First-principles data

spinel CdS4Y2 (Fd-3m) | r²SCAN+rVV10 | magnetic moment 0.0 μB/atom